Computed values

With harmonic transition-state theory on rev-vdW-DF2, we obtain for the step Si₂H₆* + I* → SiH₃SiH₂* + HI* on tetragonal MoSi₂(110) terminated by Mo/Si (remark: this method missed its lab check on barriers; an adsorbate has partly split) a log10 of the forward rate constant in site⁻¹ s⁻¹ at 200 °C and unit coverages of 2.2, a log10 of the forward rate constant in site⁻¹ s⁻¹ at 300 °C and unit coverages of 4.1, a log10 of the forward rate constant in site⁻¹ s⁻¹ at 400 °C and unit coverages of 5.5 and a log10 of the reverse rate constant in s⁻¹ at 300 °C, per site at unit coverages of 11.2.
Calculations on the ligand transfer F* + AlCl(CH3)2 → Cl* + AlF(CH3)2, which hands Cl to a top Zr atom (originally bonded to 5 F and 3 O; already with 1 Cl in place of as many F) on surface-fluorinated monoclinic ZrO₂(1̄11) (F coverage: 18.0 atoms/nm²) (A = 1.33 nm² per surface cell) with r2SCAN+rVV10 (remark: this method missed its lab check on barriers; a lower path may exist; a more strongly bound state lies off this path; the ligand ends on another atom; the starting surface has a lower form; the surface is metastable, as it has a lower form) yield an overall energy barrier, desorption included (largest energy rise from any state to any later state) of 1.54 eV.
With r2SCAN, we obtain for the complex formed by fluorine incorporated on the oxygen sublattice and zirconium incorporated on the yttrium sublattice in cubic Y₂O₃ (minimum-energy configuration at every charge state) (remark: not checked against measurements) a P_min (q = 0), lowest principal value of the elastic dipole tensor Pij (P > 0 for expansion) of -2.9 eV, a P2 (q = 0), elastic dipole tensor eigenvalue with P1 ≤ P2 ≤ P3 (positive for expansion) of 1.2 eV and a P1 in the 0 charge state (elastic dipole principal values ordered P1 ≥ P2 ≥ P3, positive for dilatation of the crystal) of 3.4 eV.
Calculations on gold diffusion via vacancies in cubic RuTi (Pm3̄m) (substituting for Ru, as a complex with a vacant Ru site) with r2SCAN yield a Bader charge on Au at the saddle point of -1.63 e, a magnetic moment of Au at the transition state of 0 μ_B, a saddle-point relaxation volume of 5.5 Å³, a closest Au-Ti contact in the saddle-point configuration of 2.69 Å and a closest Au-Ru contact in the saddle-point configuration of 3.02 Å.
Calculations on the surface reaction Si₃H₈(ad) → SiH₃SiH₂SiH₂(ad) + H(ad) on the Si termination of tetragonal WSi₂(112) in the presence of preadsorbed Si (9.6 atoms per nm²) (lateral cell area: 1.24 nm²) with harmonic transition-state theory on RPBE//rev-vdW-DF2 (remark: the reactant is unbound in this method, so this means little) yield a log10(kf/s⁻¹) at 200 °C of 7.4, a log10(kf/s⁻¹) at 300 °C of 8.2 and a log10(kf/s⁻¹) at 400 °C of 8.7.
With r2SCAN, we obtain for an O atom (bonded to 4 Zn at 1.91 to 2.29 Å) in amorphous indium zinc oxide with an atomic In:Zn ratio of 2:1 (defect-free, melt-quenched sample 8) (remark: such values missed their lab check; a learned potential made the glass) a ¹⁷O QCC (C_Q) of 1.75 MHz and a quadrupolar asymmetry parameter ηQ of 0.84.
With ωB97M-V/SMD//B3LYP-D4, we obtain for aqueous-phase rupture of the Si–O linkage in Si(OSiH₃)₃-OSiH₃, a cluster mimicking SiO₂, by a pair of HF molecules (3 extra explicit H2O, [preassociated etchant] = 1 M, associative mechanism) (remark: this method missed its lab check) a largest free energy barrier at 25 °C measured from the reactants or any preceding minimum of 66.1 kJ/mol and a log10 of the Eyring rate constant per bond (s⁻¹) at 25 °C and 1 M preassociated etchant of 1.2.
Calculations on the second transition state in the aqueous cleavage of the Si-H bond of Si(SiH3)(OH)2-H (a cluster model of silicon) by F⁻ with NH4⁺ (3 further explicit waters, etchant at 1 mol/L, its parts already together, associative path; at this point: Si-H breaks and H transfer) with B3LYP-D4/C-PCM yield a r(Si–H_leaving) of 1.947 Å and an imaginary frequency magnitude of 1057 1/cm.
Calculations on one additional C atom incorporated in an amorphous Ru₈₀P₂₀ matrix (average over structural realizations) with r2SCAN on a learned potential's geometries (remark: a learned potential made the glass) yield a mean hop length along the easiest spanning path of 1.5 Å.
With r2SCAN, we obtain for Mg at the (11-23)[1-100] symmetric tilt grain boundary in hcp Ru (one solute atom per 0.83 nm²) (remark: not checked against measurements; the host has moments that may be an artifact) a solute segregation energy at the fracture surface, lowest-energy site of both surfaces, relative to a substitutional site in bulk Ru (negative means attraction to the surface) of -2.43 eV.
With r2SCAN+rVV10, we obtain for a short-circuited ZrN(111)/ZrO₂(001)/ZrN(111) capacitor with a polar Pca2_1 film and N-terminated electrodes (8 cation planes thick, rock-salt ZrN strained to fit the film, single domain, polarization counted from cubic fluorite, at the interface that the polarization points toward) (remark: not checked against measurements; the electrode is strained by up to 6.2%; an electrode reconstructed; an interface reacted; the film reconstructed here) an interplanar distance from the film's interfacial cation layer to the nearest electrode plane of 2.02 Å, a buckling of the first electrode layer of 1.67 Å, a Bader charge per unit area of the electrode half nearer the interface of -0.85 e/nm², a mean O Bader charge (outermost O sites of the film) of -1.33 e and a Δz_max of the film's O beyond its outermost cations of 1.04 Å.
Calculations on the etch reaction PdCl2(s) + 2 HNMe2(g) → Pd(NMe2)2(g) + 2 HCl(g) of PdCl₂ in its bulk form (Pnnm) with RPBE//r2SCAN+rVV10 (remark: only r2SCAN+rVV10 has a lab check's verdict) yield a net reaction energy per atom removed of 2.19 eV.
Calculations on S substituting for Si at the coincidence interface of tetragonal MoSi₂(110) with O-terminated α-quartz SiO₂(0001) (area per solute 1.59 nm², supercell with 9:7 surface cells, rotation angle 19°, in-plane strains in SiO₂ of 4.4% and 4%) with PBEsol (remark: not checked against measurements; an idealized interface, with no sites tried inside the SiO2; the partner has distorted) yield a segregation energy at the most stable site, relative to a substitutional site in bulk MoSi₂ (negative = favorable segregation) of -1.98 eV.
Calculations on an ordered monolayer of the sulfonic acid C12H26O3S (R-SO3H → RSO3* + ½ H2, R = dodecyl) on clean Ir(111) (3.93 molecules/nm², 1 per cell) with optB88-vdW on rev-vdW-DF2 geometries (remark: not checked against measurements; a thicker slab probably binds a little more strongly) yield a grafting energy per molecule from the vapour onto the ungrafted surface (favourable when negative) of -2.40 eV.
Calculations on carbon incorporated on the aluminum sublattice in cubic Ga₇AlAs₈ (F4̄3m) (ordered phase of the alloy) with G0W0 from r2SCAN + r2SCAN relaxation energies (remark: spin-orbit coupling matters here, and is left out; a charge may not be stable; not converged with the cell's size; not checked against measurements) yield a (1+/0) charge transition level above the VBM of 1.20 eV and a (0/1−) charge transition level above the VBM of 1.31 eV.
Calculations on the complex formed by calcium incorporated on the hafnium sublattice and interstitial copper in baddeleyite-type HfO₂ (charge -3, atom: Cu with 4 O at 1.97 to 2.42 Å, 4 Hf at 2.56 to 2.81 Å and 1 Ca at 2.58 Å, part of the defect) with r2SCAN yield a ground-state q_Bader(Cu) of -0.04 e.
Calculations on the reaction Ag(C2H5)* → Ag vacancy + Ag(C2H5)(g) at a top Ag atom (originally bonded to 4 Cl) on (100) facet of AgCl (A = 1.81 nm² per surface cell) with ωB97M-V//r2SCAN+rVV10 (remark: not checked against measurements; a state may be metastable; the whole slab distorted, so it may not be the real surface) yield a desorption energy of the etching product of 2.39 eV.
Calculations on one additional Ar atom incorporated in an amorphous TiSi matrix (in one cell, at the highest saddle of the easiest endless path, with nearby atoms Ti 2.31, Ti 2.33, Ti 2.38, Ti 2.52, Ti 2.92 Å away, without zero-point energy) with RPBE on rescaled r2SCAN geometries (remark: not checked against measurements; for H in metallic glasses such barriers are mostly above the measured ones; a learned potential made the glass) yield an apparent activation energy of Ar permeation per atom, gas-phase reference of 7.90 eV.
Calculations on cubic CuI (F4̄3m) (tensile loading in the [111] direction, uniaxial stress state) with RPBE yield a σ_true at 1% tensile strain of 0.47 GPa, a σ_true at 2.5% tensile strain of 1.19 GPa, a σ_true at 5% tensile strain of 2.31 GPa, a σ_true at 6.2% tensile strain of 2.80 GPa, a σ_true at 7.5% tensile strain of 3.20 GPa and a σ_true at 8.1% tensile strain of 3.27 GPa.
Calculations on an O atom (bonded to 2 Ga and 1 Zn; 3.89 Å from the defect) at interstitial H (charge -1; as H on metal; nearest metals Ga at 1.6 Å, Ga at 2.5 Å, Ga at 2.9 Å, Ga at 3.0 Å and Ga at 3.2 Å) in amorphous Ga-Zn oxide (Ga:Zn = 2:1) with r2SCAN (remark: not checked against measurements; a learned potential made the glass; usually not the lowest form at this charge; without the cell's charged background, about 0.2 eV higher per unit of positive charge; with the core hole its sign may differ) yield an initial-state O 1s core-level binding energy shift relative to the O average in the defect-free film of -0.19 eV and an O 1s BE shift (initial state only, same atom, defective minus pristine) of -0.04 eV.
With LAK on r2SCAN geometries, we obtain for an O atom (of a hydroxyl; neighbours Zn at 2.07 Å (which has 4 O), Zn at 2.10 Å (4 O), In at 2.20 Å (5 O); H at 0.982 Å; 0.98 Å from the defect) at interstitial H (charge -1; as a hydroxyl; nearest metals Zn at 2.3 Å, Zn at 2.3 Å, Zn at 2.6 Å, In at 2.6 Å and In at 2.6 Å) in amorphous indium zinc oxide with an atomic In:Zn ratio of 1:5 (remark: such values missed their lab check; a learned potential made the glass; metals trap two of the electrons, and in HSE06 such forms are almost never as stable as charge +1) a ¹⁷O QCC (C_Q) of -5.67 MHz and a quadrupolar asymmetry parameter ηQ of 0.26.
With r2SCAN molecular dynamics, we obtain for the recoil ejection of Cl from the surface of Si₀.₅Ge₀.₅(100)-(2×1) with one H on each dimer atom, then H replaced by Cl at 0.8 per nm² (1.22 nm² slab at 0 K, outermost Cl launched along the outward normal, 1 bond to substrate Si) (remark: not checked against measurements) an estimated final outward KE of ejected Cl following a recoil of 4.978 eV of 0.15 eV and an estimated final outward KE of ejected Cl following a recoil of 6.13 eV of 1.50 eV.
With HSE06 on r2SCAN geometries, we obtain for an O atom (bonded to 2 In and 2 Zn at 1.93 to 2.52 Å) in amorphous In-Ga-Zn oxide (In:Ga:Zn = 1:1:4) (defect-free, quenched sample 6) (remark: such values missed their lab check; a learned potential made the glass) a ¹⁷O QCC (C_Q) of 2.31 MHz.
With RPBE//r2SCAN+rVV10, we obtain for the ligand transfer F* + SiCl4 → Cl* + SiFCl3, which hands Cl to a top In atom (originally bonded to 6 F; already with 1 Cl in place of as many F) on InF3(01-12) (1.17 nm² cell) (remark: not checked against measurements; other bonds change too; the product has a lower form) a net reaction energy including product desorption, relative to the separated reactants of 0.10 eV and a desorption energy of the volatile product of -0.17 eV.
Calculations on O-site N near the a-HfO₂/a-InGa₃Zn₂O₈ interface (0.6 Å into the amorphous InGa3Zn2O8 from interface 1, at a site bonded to 1 Ga + 1 Hf + 1 Zn, Fermi level at the VBM of amorphous InGa3Zn2O8, against N2 molecules and O2 molecules) with HSE06 (remark: one site in one model; not checked against measurements) yield a defect formation energy E_f for q = 0 of 4.67 eV and a defect formation energy E_f for q = -1 of 7.08 eV.
With r2SCAN, we obtain for a V_O filled by one H in amorphous In-Al-O, In:Al = 2:1 (remark: a learned potential made the glass; not checked against measurements; in r2SCAN it would probably ionise first at some sites) a lowest single-hop barrier, standard deviation over sites (q = +1, H moves among the metals) of 0.32 eV.
With r2SCAN, we obtain for cleavage along a (111) plane doped with Ir at Rh sites in cubic Rh (Fm3̄m) (Ir at the cleaved surface after relaxation, Ir areal density 4.0 nm⁻², i.e. 1 per 4 in-plane primitive cells, uncharged cell, interlayer spacing 2.19 Å at the cut) a workfunction (of the face with Ir) of 5.25 eV.
Calculations on Rh on Ti's site in Pb2ZrTiO6 (R3m) with r2SCAN with HSE06 band edges (remark: the carriers may be the host's own; a charge may not be stable; a further charge may be stable) yield a minimum stable charge state of -3 e.
With RPBE//r2SCAN+rVV10, we obtain for the reaction HBr(g) → HBr(surface, split or whole) on siloxane-bridged α-quartz SiO₂(0001) with 3.5 HBr/nm² adsorbed on the bare surface (A = 1.44 nm² per surface cell) (remark: not checked against measurements; a rebuilt layer, which a real surface needn't reach) an average reaction energy from 2.8 per nm² to this coverage of -0.22 eV.
Calculations on SiH₃SiHSiH₃ adsorbed on the (100) face of CoSi terminated by both cobalt and silicon and already bearing 13.7 silicon adatoms per square nanometer (lateral cell area: 1.17 nm²) with RPBE//rev-vdW-DF2 (remark: the same calculation in rev-vdW-DF2 missed its lab check on clean surfaces) yield an E_f (vs. SiH₄(g), H₂(g)) of -0.39 eV and an adsorption energy relative to that on the clean surface (positive = destabilized) of 1.78 eV.
Calculations on acac adsorbed on Al/Ru-terminated RuAl(110) (acac: acetylacetonate) with r2SCAN+rVV10//rev-vdW-DF2 (remark: the same calculation in rev-vdW-DF2 missed its lab check; the slab's lower magnetic state isn't used) yield a formation energy w.r.t. CH₄(g) + H₂O(g) + H₂(g) of 3.85 eV.
Calculations on gaseous InCl(OiPr) (name: chloro(isopropoxo)indium) with binary-encounter-Bethe (BEB) theory on G0W0 levels//ωB97X-D3(BJ) (remark: not checked against measurements) yield an electron-impact total ionization cross section (TICS) at 10 eV of 0.134 Å², an electron-impact total ionization cross section (TICS) at 12 eV of 0.785 Å², an electron-impact total ionization cross section (TICS) at 15 eV of 2.79 Å², an electron-impact total ionization cross section (TICS) at 20 eV of 6.80 Å², an electron-impact total ionization cross section (TICS) at 30 eV of 12.4 Å² and an electron-impact total ionization cross section (TICS) at 50 eV of 17.2 Å².